DFT results

Crystal & Symmetry & System & Method & Result & measured \\
\hline
Cd5Se4S & P3m1 & - & r2SCAN+rVV10 & atomic volume 28 Å3/atom & - \\
SnLaBa$_2$Te$_2$ & P-3m1, #164 & - & r2SCAN & calculated band-gap energy 0.0 eV & - \\
Co2BeZn & P-6m2 & - & r2SCAN & bulk modulus B 160 GPa & - \\
Cu$_5$SeS$_4$ & C2/m, #12 & - & r2SCAN+rVV10 & E$_{form}$ -0.3 eV atom⁻¹ & - \\
Hf$_2$NiTe$_2$ & P-3m1, #164 & - & r2SCAN+rVV10 & atomic volume 25 Å3/atom & - \\
Mn$_2$SiO$_4$ & Fddd, #70 & - & r2SCAN+U+rVV10 & largest atomic magnetic moment 4.14 μ_B; volume magnetization μ$_{0M}$ 0.00 T; E(lowest non-FM order) − E(FM) -40.1 meV per magnetic atom & Mn2SiO4 (tephroite, Pnma): ordered moment 2.56 μB (single crystal, for Mn, 20 K, M1 site, antiferromagnetic component, in applied magnetic field, polarized neutron diffraction) \\
BaIn2BiSb & R-3m & (01-18) surface & r2SCAN+rVV10 & surface energy 0.4 J m-2 & - \\
AlTi$_2$N MAX phase & - & (10-13) surface plane & r2SCAN & E$_{vac}$ − E$_F$ 4.1 eV & - \\